Calculated properties

Crystal & Case & Functional & Bader charge of the reacting Cu atom at the transition state [e] & Bader charge of the reacting O atom at the transition state [e] & Bader charge of the reacting Hf atom at the transition state [e] & Bader charge of the reacting Cl atom at the transition state [e] \\
\hline
bare Cu(111) surface & reaction [C7H5O2]* + HfCl4 → Cl* + [C7H5O2]HfCl3* at a full inhibitor layer of benzoic acid (bound by PhCOOH → C7H5O2* + ½ H2; 5.4 per nm²), less one molecule per cell,, 1.48 nm² cell & r2SCAN+rVV10 & -0.27 & -1.27 & 2.43 & -0.60 \\